Within MACE-MPA-0 (machine-learned potential), trigonal Pd₂ZrLaSb₂ [#164] is found to have an E_f of -0.9 eV atom⁻¹.
tetragonal Zn₂AcPN₄ [#121] was studied in DFT (r2SCAN), where its E_f equals -0.8 eV atom⁻¹.
Within r2SCAN+D4, rhombohedral Zn₆CdSe₇ [#160] (remark: doubtful: it includes the strain energy of another functional's geometry) is found to have an E_f of -0.8 eV atom⁻¹.
trigonal Hf₂NbTa₃C₆ [#156] (fixed Ta₃NbTi₂C₆ cell) was studied in HISS, where its D(E) averaged from about 0.4 eV below to about 0.4 eV above E_F equals 0.204 states/eV per atom.
Sr2NbO4 [I4/mmm] (-1% uniaxial strain along [110]) was studied in DFT (PBEsol), where its D(E) averaged from about 0.2 eV below to about 0.2 eV above E_F equals 0.397 states/eV per atom, its elastic strain energy equals 0.581 meV per atom and its applied uniaxial stress (σ > 0 for tension) equals -1.340 GPa.
trigonal PbCoRuO₆ [#149] was studied in DFT (r2SCAN), where its D(E) averaged from about 0.2 eV below to about 0.2 eV above E_F equals 0.283 states/eV per atom, its DOS spin polarization near E_F equals 78.11 % and its largest atomic spin magnetic moment equals 1.001 μB.
orthorhombic MoTaCN [#44] was studied in MACE-MPA-0 (machine-learned potential), where its E_f equals -0.5 eV atom⁻¹.
Within optB86b-vdW, orthorhombic AlZn₂Pt [#59] is found to have a mean atomic volume of 14 Å^3/atom.
Within PBEsol+DMFT, tetragonal CoYSi [#129] is found to have a max. long-lived d moment (PM state) of 0.208 μB, a largest instantaneous d-electron local moment of 1.395 μB and a quasiparticle mass enhancement of 1.148.
Within DFT (r2SCAN), orthorhombic NbTa₂Si [#40] is found to have a D(E) averaged from about 0.2 eV below to about 0.2 eV above E_F of 1.081 states/eV per atom.
Within PBEsol+D4, AlBr2 [C2/m] (remark: doubtful: it relaxed to a cell whose proportions differ from the given one's by over 8%) is found to have a theoretical E_g (direct) of 3.216 eV.
Within hybrid DFT (HSE06), tetragonal Ga₂AgZr [#123] is found to have a D(E) averaged from about 0.2 eV below to about 0.2 eV above E_F of 0.276 states/eV per atom, an avg. Fermi velocity v_F of 7.916 10⁵ m/s, a modulus of rigidity (Hill average) of 57.66 GPa, a VRH-averaged elastic modulus E of 147.2 GPa, a C11 of 167.8 GPa and a C12 of 85.18 GPa.